the second intermediate in the aqueous cleavage of the Sn-N bond of SnF3-NHSn(OH)3 (a cluster model of the oxidised surface of a nitride of Sn) by H2O2 (keeping its O-O bond) (3 further explicit waters, etchant at 1 mol/L, a path on which the metal first binds the new group; at this point: with the bond whole and a new group other than water on the metal) was studied in ωB97M-V/SMD//B3LYP-D4, where its Wiberg index of the scissile Sn–N bond to the leaving group equals 0.50, its IAO net charge q(Sn) of the central atom equals 2.04 e and its IAO charge on the leaving N equals -0.95 e.
Within LDA on r2SCAN+rVV10 geometries, an unsupported 6-cation-layer slab model of the rutile (P42/mnm) GeO₂ (100) surface (2×2 cell, with 3 H2O taken up on each face per 51 Å² cell) (remark: not checked against measurements; sensitive to the arrangement of H) is found to have an absolute difference in E_vac between the top and bottom surfaces of 0.00 eV.
Within harmonic transition-state theory on rev-vdW-DF2, the reaction Zr(CH3CH(CH2)CH3)F3* → Zr(CH3C(CH2)CH3)F3* + H* on Al-terminated D023-ZrAl3(110) (remark: this method missed its lab check on barriers; the barrier may be too low, as DFT didn't follow the whole path) is found to have a log10 k_fwd (s⁻¹) at 200 °C of 10.3, a log10 k_fwd (s⁻¹) at 300 °C of 10.9, a log10 k_fwd (s⁻¹) at 400 °C of 11.3 and a base-10 logarithm of the per-site reverse rate constant in s⁻¹ at 300 °C and unit coverages of 10.2.
Within r2SCAN on HSE06 geometries, an O–Ga defect pair (Oᵢ–Ga_Si) in 4H-SiC [P6₃mc] (4H polytype, charge 0, spin 1/2, on the quasi-cubic site of Si, about Cs symmetry, nucleus: C with 3 Si at 1.86 to 1.88 Å and 1 Ga at 1.96 Å, 3.11 Å from the atom with the most spin) is found to have a spin density integrated over the atom's Voronoi cell of 0.049 electrons.